DFT results

ordered TiNiGe₀.₅Si₀.₅ (space group Pmc2₁) / DFT-PBE / formation energy from the elements: -0.77 eV per atom
Ir₅Ce₂B₂ (space group R-3m) / DFT (r2SCAN) / formation energy from the elements: -0.81 eV per atom
Fe₂Mn₄Si₂B (space group Amm2) / DFT (r2SCAN) / formation energy from the elements: -0.32 eV per atom
ordered CsSr₀.₅Ca₀.₅Br₃ (space group I4/m) / r2SCAN+rVV10 / formation energy from the elements: -2.27 eV per atom
ReFeBa₂O₆ (space group P6₃mc) / DFT (r2SCAN) / formation energy from the elements: -2.39 eV per atom
SrMn2Sb2 (space group P-3m1) / DFT-PBE / formation energy from the elements: -0.30 eV per atom
AcCe₃Te₂F₈ (space group Pmc2₁) / r2SCAN+U / formation energy from the elements: -3.89 eV per atom
Na₂Ni(SeO₄)₂·2H₂O (space group P-1) / r2SCAN+U / formation energy from the elements: -1.26 eV per atom